Calculated properties

Task: estimate the r2SCAN+rVV10 result for the reaction O-BMe2* + NH3 → O-BMe(NH2)* + CH4 (co-reactant's ligand exchange; following O-H* + BMe3 → O-BMe2* + CH4; the grafted B is bonded to one O of the surface) on α-cristobalite SiO<sub>2</sub>(101) slab with 4.9 single Si–OH groups per square nanometer of surface (calculated in a cell of 1.63 square nanometers).
Answer: zero-point correction to the activation barrier (from the adsorbed state) -0.11 eV, zero-point correction to the transition-state energy (relative to the separated reactants) 0.08 eV, zero-point correction to the adsorption energy before reaction 0.19 eV and zero-point correction to the reaction energy (from the separated reactants to the separated products) 0.07 eV